DFT results

crystal & space group & case & theory & remark & result \\
\hline
BaCa2ScO4F & I4/mcm & - & DFT-r2SCAN & - & conduction-band effective mass 0.88 m_0 \\
Al₂BrClO₆ & R3m & on the lattice of Tl2O6BrCl & r²SCAN0+SOC & - & theoretical band-gap energy 4.21 eV \\
Re4Fe2PtCo3 & P4mm & - & vdW-DF-cx & doubtful & D(E) averaged from about 0.2 eV below to about 0.2 eV above EF 1.240 states/eV per atom; spin polarisation in the vicinity of the Fermi level 15.42 %; largest local spin magnetic moment μ_spin 1.935 μ_B \\
YFeC2 & P4/nmm & - & DFT-r2SCAN & doubtful & C44 66.84 GPa; orbital magnetic moment μL of the most magnetic species 0.047 μ_B; νH 0.237; longitudinal wave speed cL in a polycrystal 6.582 km s⁻¹; transverse sound velocity vt of the polycrystalline aggregate 3.864 km s⁻¹; Debye temperature from elastic constants 559.9 K \\
Sc₅Ga₄ intermetallic & C2/m & - & DFT-r2SCAN & - & density 4.738 g/cm³; mean nearest-neighbor separation 2.732 Å; cell length a 10.48 Å; lattice constant b 4.489 Å; unit-cell parameter c 9.084 Å; angle between the a and c axes of the conventional cell 124.3 degrees \\
Sc₅RhAg₄ intermetallic & P4/mmm & - & DFT-r2SCAN & - & D(E) averaged from about 0.2 eV below to about 0.2 eV above EF 0.724 states/eV per atom \\
VRuCoPt intermetallic & Pmmm & - & DFT-HSE06 & - & theoretical band-gap energy 0.00 eV \\
sodium silver fluoride (Na₂AgF₃) & P-3m1 & - & TASK & - & conduction-band effective mass 0.98 m_0 \\
C₃H₈ClNO₄ & P2₁/c & - & SCAN+rVV10 & doubtful & direction-averaged hole mass mh (harmonic mean) 4.510 m_0 \\
MnCo₅Ga₂ intermetallic & I4/mmm & - & PET-OMat-S (machine-learned potential) & without LO-TO splitting & highest phonon wavenumber at q = 0 (without LO–TO splitting) 268 cm⁻¹ \\
barium gadolinium selenide (BaGd₂Se₃) & C2/m & -0.8% biaxial strain in the (100) plane & DFT-PBEsol & - & D(E) averaged from about 0.4 eV below to about 0.4 eV above EF 1.672 states/eV per atom; largest local spin magnetic moment μ_spin 6.898 μ_B; E_strain 1.062 meV per atom; mean in-plane stress σ∥ (positive = tensile) -0.838 GPa \\
Se₇TeVW₃ & P3m1 & - & PBEsol+DMFT & - & max. long-lived d moment (PM state) 0.673 μ_B; largest unscreened (instantaneous) d-shell local moment 1.945 μ_B; quasi-particle mass in units of the bare band mass 1.620 \\
Hg4STe3 & P3m1 & - & PET-OMat-S (machine-learned potential) & without LO-TO splitting & highest phonon wavenumber at q = 0 (without LO–TO splitting) 224 cm⁻¹ \\
platinum zinc indium silicide (Pt₂Zn₄InSi) & P-6m2 & - & optB86b-vdW & - & D(E) averaged from about 0.2 eV below to about 0.2 eV above EF 0.194 states/eV per atom \\
Mg2Pb2P3As & C2 & - & PET-MAD-S 1.6 (machine-learned potential) & - & mean atomic volume 27.2 Å^3/atom \\
Li4Ba2SrCaP4 & C2/m & - & DFT-HSE06 & - & shortest Li–neighbor distance in the first coordination shell 2.512 Å; longest Li bond length in the first coordination shell 2.602 Å \\